{"compound": "cubic boron arsenide", "system": "Si substitutional on B neighboring H in an interstitial position (Si_B–Hᵢ), C3v-symmetric defect, net charge 0", "method": "HSE06 at r²SCAN's lattice", "bond length H-Si (at the defect, 64-site cell, one k-point) [Å]": 1.531}